Relaxed structures from a DFT study of the reaction PH3(g) → PH2* + H* (dissociative adsorption; PH2 goes to the In rest atom and H to the In adatom) at an adatom and the nearest rest atom (bare In and bare In) on clean InN(0001)-2×2 with In adatoms

They can include metastable forms and reference structures, such as a clean host or a free molecule. Learned potentials proposed many of the starting structures, and made any amorphous part.

A slab (B3F9H12In51N48P), relaxed in r2SCAN+rVV10 with the first 45 atoms held:
124
Lattice="12.2549 0 0 -6.1275 10.6131 0 0 0 30" pbc="T T F"
F 3.507 1.156 6
F 9.5 2.459 6
F -0.753 3.46 6
F -2.62 4.693 6
F 3.373 5.997 6
F 5.375 6.998 6
F 3.507 8.231 6
F -2.754 9.535 6
F -0.753 10.536 6
B 4.085 0 6.457
B -2.042 3.538 6.457
B 4.085 7.075 6.457
H 10.213 0 6.987
H 1.021 1.769 6.987
H 7.149 1.769 6.987
H 4.085 3.538 6.987
H 1.021 5.307 6.987
H 7.149 5.307 6.987
H -2.043 7.075 6.987
H -5.106 8.844 6.987
H 1.021 8.844 6.987
N 4.085 0 7.997
N 10.213 0 7.997
N 1.021 1.769 7.997
N 7.149 1.769 7.997
N -2.042 3.538 7.997
N 4.085 3.538 7.997
N 1.021 5.307 7.997
N 7.149 5.307 7.997
N -2.043 7.075 7.997
N 4.085 7.075 7.997
N -5.106 8.844 7.997
N 1.021 8.844 7.997
In 2.042 0 8.685
In 8.17 0 8.685
In -1.021 1.769 8.685
In 5.106 1.769 8.685
In 2.042 3.538 8.685
In 8.17 3.538 8.685
In -1.021 5.307 8.685
In 5.106 5.307 8.685
In -4.085 7.075 8.685
In 2.042 7.075 8.685
In -1.021 8.844 8.685
In 5.106 8.844 8.685
N 2.031 0.006 10.842
N -1.01 1.762 10.842
N 5.109 1.778 10.841
N 2.04 3.533 10.832
N 8.158 3.545 10.848
N -1.015 5.314 10.841
N 5.118 5.298 10.847
N 2.029 7.081 10.847
N 8.166 7.07 10.836
N -1.009 8.838 10.848
N 5.112 8.854 10.841
N 2.04 10.607 10.836
In 4.082 0.001 11.522
In 10.215 0.004 11.547
In 7.148 1.77 11.543
In -2.04 3.536 11.521
In 4.083 3.538 11.549
In 1.023 5.304 11.549
In -2.041 7.076 11.543
In 4.086 7.077 11.516
In -5.105 8.848 11.548
In 1.022 1.769 11.574
In 7.149 5.307 11.584
In 1.021 8.844 11.584
N 4.078 0.003 13.68
N 10.216 0.006 13.696
N 1.023 1.771 13.737
N 7.147 1.768 13.693
N -2.036 3.533 13.679
N 4.075 3.536 13.698
N 1.025 5.297 13.698
N -2.043 7.074 13.693
N 4.087 7.078 13.675
N -5.102 8.85 13.697
N 7.15 5.309 13.764
N 1.023 8.847 13.764
In 8.191 0.031 14.41
In 5.102 1.766 14.401
In 11.222 1.772 14.418
In 2.048 3.547 14.434
In 8.194 3.509 14.397
In -1.021 5.302 14.401
In 5.069 5.307 14.398
In 2.062 7.044 14.399
In -4.068 7.108 14.411
In 5.106 8.843 14.399
In -1.058 8.851 14.399
In -4.076 10.605 14.42
N 5.105 1.769 16.505
N -1.021 5.306 16.505
N 5.107 8.845 16.503
N 8.187 0.034 16.594
N 11.214 1.771 16.582
N 8.19 3.506 16.58
N 2.053 3.556 16.599
N 5.069 5.31 16.582
N 2.065 7.046 16.582
N -4.063 7.106 16.595
N -1.059 8.846 16.583
N -4.071 10.596 16.585
In 7.148 5.305 16.963
In 1.021 8.844 16.964
In 1.021 1.767 17.152
In 4.078 0.001 17.41
In 10.221 0.008 17.396
In 7.149 1.775 17.415
In -2.037 3.531 17.404
In 4.083 3.54 17.402
In 1.024 5.307 17.403
In -2.036 7.077 17.418
In 4.085 7.075 17.424
In -5.103 8.854 17.395
In 5.111 1.765 19.36
In -1.031 5.305 19.357
In 5.102 8.834 19.356
P 0.987 1.767 19.854
H 1.614 0.689 20.51
H -0.265 1.775 20.502
H 1.613 2.857 20.492

A slab (B3F9H12In51N48P), relaxed in r2SCAN+rVV10 with the first 45 atoms held:
124
Lattice="12.2549 0 0 -6.1275 10.6131 0 0 0 30" pbc="T T F"
F 3.507 1.156 6
F 9.5 2.459 6
F -0.753 3.46 6
F -2.62 4.693 6
F 3.373 5.997 6
F 5.375 6.998 6
F 3.507 8.231 6
F -2.754 9.535 6
F -0.753 10.536 6
B 4.085 0 6.457
B -2.042 3.538 6.457
B 4.085 7.075 6.457
H 10.213 0 6.987
H 1.021 1.769 6.987
H 7.149 1.769 6.987
H 4.085 3.538 6.987
H 1.021 5.307 6.987
H 7.149 5.307 6.987
H -2.043 7.075 6.987
H -5.106 8.844 6.987
H 1.021 8.844 6.987
N 4.085 0 7.997
N 10.213 0 7.997
N 1.021 1.769 7.997
N 7.149 1.769 7.997
N -2.042 3.538 7.997
N 4.085 3.538 7.997
N 1.021 5.307 7.997
N 7.149 5.307 7.997
N -2.043 7.075 7.997
N 4.085 7.075 7.997
N -5.106 8.844 7.997
N 1.021 8.844 7.997
In 2.042 0 8.685
In 8.17 0 8.685
In -1.021 1.769 8.685
In 5.106 1.769 8.685
In 2.042 3.538 8.685
In 8.17 3.538 8.685
In -1.021 5.307 8.685
In 5.106 5.307 8.685
In -4.085 7.075 8.685
In 2.042 7.075 8.685
In -1.021 8.844 8.685
In 5.106 8.844 8.685
N 2.025 0.007 10.844
N -1.009 1.762 10.849
N 5.111 1.778 10.838
N 2.034 3.532 10.833
N 8.16 3.549 10.844
N -1.017 5.316 10.842
N 5.122 5.304 10.844
N 2.03 7.082 10.849
N 8.167 7.07 10.838
N -1.006 8.833 10.844
N 5.111 8.853 10.842
N 2.042 10.603 10.833
In 10.214 0 11.548
In 7.155 1.77 11.533
In -2.042 3.539 11.523
In 4.083 3.544 11.533
In 1.02 5.307 11.549
In -2.041 7.077 11.55
In 4.086 7.076 11.523
In -5.106 8.846 11.55
In -2.045 10.61 11.507
In 1.022 1.769 11.589
In 7.149 5.306 11.589
In 1.021 8.844 11.589
N 7.163 1.766 13.673
N -2.044 3.54 13.682
N 4.075 3.548 13.673
N 1.02 5.303 13.699
N -2.043 7.078 13.701
N 4.087 7.075 13.682
N -5.104 8.846 13.7
N -2.047 10.606 13.655
N 4.083 10.611 13.699
N 1.025 1.77 13.77
N 7.148 5.306 13.771
N 1.021 8.848 13.77
In 8.185 0.033 14.421
In 5.105 1.768 14.359
In 11.2 1.772 14.406
In 8.187 3.503 14.411
In 2.064 3.567 14.422
In -1.024 5.305 14.41
In 5.067 5.303 14.412
In 2.061 7.047 14.406
In -4.069 7.104 14.416
In 5.106 8.841 14.409
In -1.059 8.857 14.414
In -4.055 10.586 14.414
N 5.107 1.771 16.43
N -1.025 5.307 16.514
N 5.108 8.842 16.513
N 8.184 0.038 16.608
N 11.197 1.77 16.589
N 8.18 3.492 16.598
N 2.069 3.57 16.608
N 5.061 5.292 16.598
N 2.061 7.044 16.588
N -4.069 7.104 16.602
N -1.066 8.868 16.599
N -4.043 10.586 16.599
In 1.024 1.766 16.969
In 7.144 5.3 16.968
In 1.017 8.845 16.968
In 10.215 0 17.422
In 7.091 1.764 17.408
In 4.109 3.485 17.415
In 10.206 3.534 17.429
In 1.02 5.308 17.423
In -2.035 7.087 17.407
In 4.085 7.067 17.425
In -5.102 8.857 17.409
In 4.117 0.057 17.461
In 5.136 1.807 19.433
In -1.038 5.306 19.373
In 5.108 8.826 19.373
P 4.829 1.348 22.056
H 5.296 0.104 22.531
H 3.51 1.257 22.549
H 5.359 2.156 23.088

A slab (B3F9H12In51N48P), relaxed in r2SCAN+rVV10 with the first 45 atoms held:
124
Lattice="12.2549 0 0 -6.1275 10.6131 0 0 0 30" pbc="T T F"
F 3.507 1.156 6
F 9.5 2.459 6
F -0.753 3.46 6
F -2.62 4.693 6
F 3.373 5.997 6
F 5.375 6.998 6
F 3.507 8.231 6
F -2.754 9.535 6
F -0.753 10.536 6
B 4.085 0 6.457
B -2.042 3.538 6.457
B 4.085 7.075 6.457
H 10.213 0 6.987
H 1.021 1.769 6.987
H 7.149 1.769 6.987
H 4.085 3.538 6.987
H 1.021 5.307 6.987
H 7.149 5.307 6.987
H -2.043 7.075 6.987
H -5.106 8.844 6.987
H 1.021 8.844 6.987
N 4.085 0 7.997
N 10.213 0 7.997
N 1.021 1.769 7.997
N 7.149 1.769 7.997
N -2.042 3.538 7.997
N 4.085 3.538 7.997
N 1.021 5.307 7.997
N 7.149 5.307 7.997
N -2.043 7.075 7.997
N 4.085 7.075 7.997
N -5.106 8.844 7.997
N 1.021 8.844 7.997
In 2.042 0 8.685
In 8.17 0 8.685
In -1.021 1.769 8.685
In 5.106 1.769 8.685
In 2.042 3.538 8.685
In 8.17 3.538 8.685
In -1.021 5.307 8.685
In 5.106 5.307 8.685
In -4.085 7.075 8.685
In 2.042 7.075 8.685
In -1.021 8.844 8.685
In 5.106 8.844 8.685
N 2.029 0.007 10.846
N -1.01 1.762 10.847
N 5.109 1.781 10.845
N 2.042 3.531 10.843
N 8.158 3.546 10.846
N -1.017 5.315 10.839
N 2.03 7.083 10.847
N 8.167 7.072 10.836
N -1.007 8.837 10.845
N 5.111 8.853 10.839
N 2.039 10.606 10.835
N 5.118 5.296 10.854
In 10.212 0 11.542
In 7.152 1.77 11.539
In -2.042 3.539 11.517
In 1.019 5.31 11.54
In -2.04 7.078 11.541
In 4.085 7.079 11.514
In -5.108 8.846 11.545
In -2.043 10.611 11.512
In 1.019 1.766 11.581
In 4.086 3.537 11.563
In 7.153 5.308 11.581
In 1.021 8.845 11.587
N 7.156 1.766 13.691
N -2.044 3.541 13.676
N 4.084 3.533 13.739
N 1.014 5.31 13.693
N -2.041 7.077 13.69
N 4.086 7.086 13.676
N -5.108 8.847 13.695
N -2.044 10.606 13.671
N 4.08 10.609 13.691
N 1.014 1.764 13.768
N 7.159 5.312 13.768
N 1.023 8.846 13.769
In 8.189 0.028 14.419
In 5.122 1.733 14.392
In 11.186 1.769 14.397
In 8.191 3.507 14.406
In 2.027 3.565 14.391
In -1.03 5.307 14.407
In 5.087 5.334 14.38
In 2.064 7.047 14.405
In -4.06 7.115 14.407
In -1.055 8.845 14.408
In 5.106 8.849 14.413
In -4.062 10.583 14.408
N 5.131 1.726 16.547
N -1.025 5.309 16.513
N 5.103 8.844 16.518
N 8.177 0.046 16.602
N 11.177 1.764 16.581
N 8.189 3.508 16.593
N 2.031 3.567 16.608
N 5.085 5.327 16.599
N 2.065 7.039 16.585
N -4.056 7.122 16.589
N -1.064 8.863 16.593
N -4.062 10.584 16.595
In 0.99 1.749 16.964
In 7.177 5.323 16.962
In 1.021 8.844 16.954
In 4.11 3.494 17.056
In -2.032 3.539 17.423
In -2.027 7.085 17.419
In 7.142 8.842 17.429
In 4.073 10.603 17.425
In 4.063 0 17.47
In 7.163 1.793 17.463
In 0.997 5.334 17.45
In 4.075 7.101 17.46
In -1.072 5.308 19.403
In 5.131 8.882 19.409
In 5.446 1.205 19.733
H 2.966 4.828 19.657
P 3.791 3.688 19.954
H 2.834 3.034 20.759
H 4.568 4.309 20.955
